DFT results

Compound & Space group & Method & Refractive index in the long-wavelength limit & ion-clamped dielectric constant & Optical constant n at 589 nm & Long-wavelength refractive-index anisotropy & Birefringence Δn at 589 nm & V$_{d}$ \\
\hline
Rb$_{3}$V$_{5}$O$_{14}$ & P31m, no. 157 & r2SCAN shifted to the HSE06 gap & 2.02 & 4.10 & 2.12 & 0.105 & 0.174 & 13 \\